Computed values

a-Si3N4 with 4.3 NH2/nm² and 4.3 NH/nm², reaction N-H* + Ru(EtCp)(NC4H4) → N-Ru(EtCp)* + pyrrole (Ru(EtCp)(NC4H4) = (ethylcyclopentadienyl)(pyrrolyl)ruthenium), 1.16 nm² supercell by r2SCAN+rVV10 (remark: this method missed its lab check on barriers; its edge-sharing tetrahedra may be unusually reactive; one patch of a glass that a learned potential made; the slab has a lower form) → E_TS − E_IS, with the adsorbed state as initial state (IS) 1.22 eV, apparent barrier (transition state vs. separated reactants) 0.28 eV